First-principles data

compound & space group & theory & L* value & color coordinate a* & CIE b* & C*$_{ab}$ \\
\hline
SrLa$_{4}$Se$_{5}$ & C2/m & r²SCAN+rVV10 & 52 & -8 & 19 & 20 \\
ZrTa$_{2}$Si & Cmcm & DFT-r2SCAN & 77 & 0.00 & 3 & 3 \\
LaCoC & P2$_{1}$/c & DFT-r2SCAN & 77 & 0.00 & 2 & 2 \\
KZr$_{2}$Te$_{6}$ & Amm2 & r²SCAN+rVV10 & 64 & 3 & -4 & 5 \\